At the r2SCAN level, amorphous In-Zn oxide (In:Zn = 1:2) (remark: a learned potential made the glass) shows a mean In-O bond length of 2.184 Å, a mean Zn-O bond length of 2.006 Å, a mean coordination number of In of 5.49, a mean coordination number of Zn of 4.14 and a mean coordination number of O of 3.94.
At the r2SCAN on r2SCAN+rVV10 geometries level, a Si atom (in SiH2; bonded to 2 H, and to N of the surface) of the adsorbed product of the step N-SiH3* + H → N-SiH2* + H2 (earlier: SiH3(NiPr2) binds at N-H and loses NiPr2 as HNiPr2) on β-Si3N4(0001) with 6.0 NH2 and 6.0 NH per nm² (coverage 0.67 per nm²) (remark: the product may have lower forms; less sure, as electrons probably drifted into a level that the hole pulls down) shows a Bader charge of Si (with the core hole, counting its charge) of 1.55 e, a local spin moment of Si (with the core hole) of 0.19 μB and an adsorbate's gain of Bader electrons with the core hole (which overstates the charge transfer) of 0.64.
At the r2SCAN ΔSCF on r2SCAN+rVV10 geometries level, a C atom (in C5MoO5; bonded to O and Mo; one of 5 alike) of reacted Mo(CO)6 (split into C5MoO5 (on Al and Ni) and CO (on Ni)) on bare NiAl(110) surface (adsorbate coverage of 1.08 per nm²) (remark: its lab check passed, but had no case like this; other products may be lower) shows a core-level C 1s binding energy (from the Fermi level, calibrated to one measured line) of 286.11 eV.
According to HSE06-D3(BJ)//r2SCAN+rVV10, the reaction O-H* + O-SiPh(OMe)2* → (O)2SiPh(OMe)* + MeOH (later ligand exchange; following O-H* + SiPh(OMe)3 → O-SiPh(OMe)2* + MeOH; the grafted Si is bonded to one O of the surface) on OH-covered a-SiO2 with 4.1 OH nm⁻² (surface cell area 1.45 nm²) (remark: r2SCAN+rVV10 missed its lab check on barriers; a lower path may exist; may be largely strain; one patch of a glass that a learned potential made) has an activation barrier of 1.96 eV and a reverse barrier (from the adsorbed products) of 0.84 eV.
According to RPBE//rev-vdW-DF2, CCHC(CHC)CHC* on Co(0001) (remark: the same calculation in rev-vdW-DF2 missed its lab check) has a formation energy (against CH4(g) and H2(g)) of 11.16 eV.
According to transition-state theory on rev-vdW-DF2//r2SCAN+rVV10, the reaction Si-H* + BuSH → Si-SBu* + H2 (BuSH = butanethiol) on 4H-SiC(0001), with one H on each top Si atom (0.98 nm² cell, gas at 10 Pa) (remark: this method missed its lab check on sticking probabilities; on the hexagonally stacked one of this polytype's two terraces) has a Arrhenius activation energy of the reaction from the adsorbed state (250 °C) of 2.04 eV, a log10 of the rate constant of the reaction from the adsorbed state in s⁻¹ (250 °C) of -7.9, a log10 of the reverse rate constant in s⁻¹ (250 °C) of -12.2 and a log10 of the reaction probability per collision (250 °C) of -21.8.
According to TASK on r2SCAN+rVV10 geometries, a shorted capacitor of wurtzite AlN (0001) between Mo(111) electrodes (8 cation planes thick, bcc Mo strained to fit the film, abrupt single-domain model) (remark: the same calculation in r2SCAN+rVV10 missed its lab check; an electrode reconstructed; includes any change in the interface's bonding) has a change in the electron barrier on polarization switching (pointing away from the electrode minus toward it) of 0.01 eV.
At the r2SCAN level, SiC (polytype 4H, P63mc) with 7.6×10²⁰ cm⁻³ of Sb impurities at 1.56% occupancy of the Si sublattice (neutral dopant in a periodic supercell, hexagonal site with 4 C neighbors, undoped r2SCAN lattice parameters, 3m site symmetry, without SOC) (remark: not checked against measurements; another form is close in energy, and other methods may prefer it) shows a number of free electrons per dopant of 1.
According to PBE0-D3(BJ)/SMD//B3LYP-D4, the oxidation of the Si-H bond in the SiGe cluster model Si(GeH3)(SiH3)2-H by aqueous peracetic acid (single-step oxidation in 1 M etchant, 3 extra water molecules treated explicitly) (remark: this method missed its lab check) has a Gibbs energy of the reactant complex relative to the separated reactants (25 °C) of 23.0 kJ/mol, a Gibbs energy of the transition state relative to the separated reactants (Si-O forms, H-O forms, Si-H breaks, O-O breaks and 2 H transfers, 25 °C) of 110.9 kJ/mol and a Gibbs energy of the product complex relative to the separated reactants (25 °C) of -382.3 kJ/mol.
At the r2SCAN level, planar-constrained hexagonal h-GaN with 16.7% of the cations replaced by Lu (epitaxially strained to the (0001) plane of the wurtzite phase at -3% biaxial strain, single Ga40Lu8N48 SQS) (remark: not checked against measurements) shows an energy relative to the wurtzite film of 554.9 meV per formula unit.
According to r2SCAN, an O atom (bonded to 4 In; 3.43 Å from the defect) at interstitial H (charge +1; as a hydroxyl; nearest metals Zn at 2.5 Å, In at 2.6 Å, In at 2.6 Å, In at 2.7 Å and Ga at 2.9 Å) in low-density a-InGaZnO4 model with ρ = 5.53 g·cm⁻³ (remark: not checked against measurements; a learned potential made the glass; without the cell's charged background, about 0.2 eV higher per unit of positive charge; with the core hole its sign may differ) has an initial-state O 1s binding-energy shift (relative to its element's mean in the defect-free film) of -0.03 eV and an initial-state O 1s binding-energy shift (relative to the same atom without the defect) of 0.04 eV.
At the r2SCAN level, a Zn atom (with a share of the trapped electrons; neighbours O at 2.02, 2.06 and 2.17 Å; nearest metal Zn at 2.51 Å; 3.29 Å from the defect) at an O vacancy holding one H (charge -1; as H on metal; the missing O was bonded to 4 Zn; nearest metals Zn at 1.8 Å, Zn at 1.8 Å, Zn at 2.2 Å, Zn at 2.7 Å and Zn at 3.3 Å) in amorphous Ga-Zn mixed oxide with a molar Ga-to-Zn ratio of 1:5 (remark: such values missed their lab check; a learned potential made the glass; metals trap two of the electrons, and in HSE06 such forms are almost never as stable as charge +1; the sign means little, as η is near 1) shows a quadrupole coupling C_Q of ⁶⁷Zn of 19.0 MHz and a field-gradient asymmetry η of 0.83.